First-principles data

| Compound | Symmetry | System | Theory | Remark | E_surf [J/m2] |
|---|---|---|---|---|---|
| K2SiAs2 | Ibam | (130) surface plane | r2SCAN | - | 0.26 |
| Ti5Si2C3 MAX phase | - | (01-18) surface plane | r2SCAN | - | 2.34 |
| Ga3Cu3Te4Se2 | C2 | (310) surface plane | r²SCAN+rVV10 | - | 0.55 |
| cubic perovskite strontium metagermanate | - | (210) surface plane | r2SCAN | - | 1.11 |
| TaNi5 | C2/m | (310) surface, no spin | r²SCAN+rVV10 | - | 2.77 |
| AgIn8P7F48 | P1 | (11-1) surface plane | r2SCAN | may be polar | 0.13 |
| IrLaSi3 | I4mm | (101) surface plane | r2SCAN | - | 1.44 |
| ZnBa2O3 | Pnma | (013) surface plane | r2SCAN | - | 0.56 |
| Zr4SiN2 | Cmcm | (131) surface | PBEsol | - | 1.98 |
| AlNbIr2 | I4/mmm | (102) surface plane | r2SCAN | - | 2.32 |
| SrPd4Si4 | I4/m | (310) surface | r2SCAN | - | 1.16 |
| AuBaSb | P63/mmc | (10-12) surface plane | r2SCAN | - | 0.58 |
| Ni2HfSb | P63/mmc | (10-13) surface, no spin | r²SCAN+rVV10 | - | 1.96 |
| Ga2InNi3 | P6/mmm | (20-21) surface plane, ISPIN = 1 | r2SCAN | - | 1.56 |
| Cd3Hf3O | Fd-3m | (331) surface plane | r²SCAN+rVV10 | - | 1.58 |
| RbSb2Se4 | P-1 | (10-1) surface | r²SCAN+rVV10 | - | 0.24 |